Calculated properties

When Co3S4 (Fd-3m) is calculated with DFT (PBE), the N(E) within ~0.4 eV of E_F is 0.662 states/eV per atom.

When hexagonal MoW2NbSe8 (#187) ((0001) in-plane biaxial strain of -4.5%, no out-of-plane cell relaxation) is calculated with PW91, the N(E) within ~0.4 eV of E_F is 0.256 states/eV per atom.

We ran DFT (PBEsol) on hexagonal CoMnSc12Te4 (#189) ((0001) biaxial strain, ε = +1.5%) and found that its N(E) within ~0.4 eV of E_F is 1.034 states/eV per atom, its strain-induced change in total energy is 4.324 meV/atom and its half-trace of the in-plane stress tensor (compression negative) is 2.181 GPa.

When orthorhombic Pt5Pd4Fe2Mn (#25) (using the MnFe2Pd4Ni5 cell parameters) is calculated with vdW-DF-C09, the N(E) within ~0.4 eV of E_F is 0.912 states/eV per atom, the spin polarization near the Fermi level is -18.85 % and the maximum spin magnetic moment on a single atom is 3.485 Bohr magnetons.

When orthorhombic CoFe3B4 (#44) is calculated with r2SCAN+rVV10, the N(E) within ~0.4 eV of E_F is 0.445 states/eV per atom, the spin polarization near the Fermi level is -38.77 % and the maximum spin magnetic moment on a single atom is 1.866 Bohr magnetons.

We ran DFT (PBEsol) on monoclinic Pt8GeSi7 (#6) ((100) biaxial strain, ε = -1.5%) and found that its N(E) within ~0.4 eV of E_F is 0.261 states/eV per atom, its strain-induced change in total energy is 6.481 meV/atom and its half-trace of the in-plane stress tensor (compression negative) is -4.489 GPa.

We ran DFT (PBE) on NbMoGe2Si2 (Pm) (-0.75% biaxial strain in the (001) plane) and found that its N(E) within ~0.4 eV of E_F is 0.331 states/eV per atom, its strain-induced change in total energy is 1.873 meV/atom and its half-trace of the in-plane stress tensor (compression negative) is -2.562 GPa.

We ran DFT (PBEsol) on cubic ZrC12 (#225) (using the ZrB12 cell parameters) and found that its N(E) within ~0.4 eV of E_F is 0.489 states/eV per atom.